tetragonal TmPd2Si2 [I4/mmm], (001) surface plane, top layer half a layer of Si, then Tm by r2SCAN => vacuum work function 4.4 eV
Ir3Si5 [P21/c], Si vacancy, site 4e at 0.26 0.51 0.71, in the growth that favours it most by r²SCAN with HSE06 band edges => defect formation energy with E_F halfway between the VBM and CBM 1.56 eV
triclinic ordered CuIn0.75Al0.25Se2 [P1], (001) surface plane, top layer Cu, then Se, from the bulk band edges by HSE06 => ionization energy 5.7 eV
KCdCl3 [Pnma], (001) surface, ending in Cl over K by r²SCAN+rVV10 => computed energy gap at the surface 4.17 eV
brannerite-type CuV2O6 [C2/m], (010) surface, ending in half a plane of CuV2O6 over CuV2O6, from the bulk band edges by r2SCAN => electron affinity (EA) 6.1 eV
rhombohedral Zr3Pd4 [R-3], (10-11) surface plane, top layer Pd, then Zr2Pd and, on the other side, top layer Pd, then Zr by r2SCAN => mean surface excess energy per unit area 1.81 J m-2, average of the principal surface stresses (mean of both faces, tension positive) 1.6 N/m
Ag2CdSiTe2Se2 [C2], Li on Cd's site, in the growth that favours it most by r²SCAN+rVV10 with HSE06 band edges => E_form at the VBM (q = 0) 0.71 eV, E_form at the VBM (q = -1) 0.78 eV
tetragonal Ho2SbO2 [I4/mmm], (103) surface plane, top layer O, then Ho2Sb by r2SCAN => vacuum work function 3.8 eV
Fr4ReN3 [C2/c], N vacancy, site 4e at 0 0.85 0.25 by HSE06 (remark: The perfect crystal gains by a distortion that a defect or a carrier set off in another calculation, so it is probably unstable at 0 K, and these numbers are for the undistorted form) => (+1/0) charge transition level above the VBM 1.65 eV, (+1/0) charge transition level below the CBM 0.63 eV
orthorhombic Ta3W [Immm], (101) surface plane, top layer half a layer of W, then Ta by r2SCAN => outward relaxation of surface W atoms relative to the slab center -0.28 Å
orthorhombic Bi3AlO6 [Cmc2_1], (010) surface plane, top layer 2 O, then O, from the bulk band edges by HSE06 => ionization energy 6.8 eV
baddeleyite-type HfO2, Ca-Sn pair (CaHf–SnHf) by HSE06 (remark: the host may rearrange around Ca_Hf–Sn_Hf(0)) => metastable (0/-1) charge transition level above the VBM 1.55 eV, metastable (0/-1) charge transition level below the CBM 4.14 eV